First-principles data

1. Zn3Pd2NiZr3 [P-62m, No. 189]: DFT-r2SCAN real dielectric function ε_1(633 nm) -2.2, Im(ε) at 633 nm 26
2. Co3Cr3B8 [Pmm2, No. 25]: DFT-r2SCAN calculated band-gap energy 0.00 eV
3. InMg2Sr [P4/nmm, No. 129]: DFT-r2SCAN In 5s orbital occupancy per atom 1.6, DOS-weighted average of E − E_F over occupied In 5s states -5.51 eV, In 5p orbital occupancy per atom 3.7, DOS-weighted average of E − E_F over occupied In 5p states -1.57 eV
4. PbAg2SeS [I4cm, No. 108]: r²SCAN+rVV10 electron effective mass in the ab plane 0.16 m_0, electron effective mass along [001] 0.40 m_0
5. In4AuLa [Cmcm, No. 63]: DFT-r2SCAN ε_2^inter(3 eV) 14, ε_2^inter(5 eV) 4.8
6. SrPdAu [C2/m]: DFT-r2SCAN formation energy -0.67 eV/atom
7. Au4GeBi [F-43m]: DFT-r2SCAN density 14.4 g/cm^3
8. InAu2AgSr [I-4m2, No. 119]: DFT-r2SCAN ρλ figure of merit along the worst transport axis 20.0 ×10⁻¹⁶ Ω m²
9. Ni6NbTi [P-6m2, No. 187]: DFT-r2SCAN ω_p 2.93 eV, Fermi velocity v_F (rms) 2.75 ×10⁵ m/s, bulk resistivity × electron mean free path 18.1 ×10⁻¹⁶ Ω m², ω_p,min 2.50 eV, maximum plasma energy ħω_p 3.65 eV, ρλ along the most favorable axis 10.2 ×10⁻¹⁶ Ω m²
10. AgBiSe3 [Cmcm]: r²SCAN+rVV10 ω_p 0.93 eV, Fermi velocity v_F (rms) 3.54 ×10⁵ m/s, bulk resistivity × electron mean free path 230 ×10⁻¹⁶ Ω m², ω_p,min 0.64 eV, maximum plasma energy ħω_p 1.14 eV, ρλ along the most favorable axis 156 ×10⁻¹⁶ Ω m²
11. In3Ba9O2 [P-3m1, No. 164]: DFT-r2SCAN ω_p 2.10 eV, Fermi velocity v_F (rms) 2.52 ×10⁵ m/s, bulk resistivity × electron mean free path 30.7 ×10⁻¹⁶ Ω m², ω_p,min 2.00 eV, maximum plasma energy ħω_p 2.14 eV, ρλ along the most favorable axis 29.5 ×10⁻¹⁶ Ω m²
12. MnCa2BaCl8 [P2/m, No. 10]: r²SCAN+U+rVV10 electric field gradient V_zz at Ba 8.36 ×10²¹ V/m², Ba-site field-gradient asymmetry parameter 0.59, absolute value of the nuclear quadrupole coupling constant of barium 47.7 MHz, maximum barium nuclear quadrupole resonance (NQR) frequency 25.2 MHz, electric field gradient V_zz at Ca 1.13 ×10²¹ V/m², Ca-site field-gradient asymmetry parameter 0.16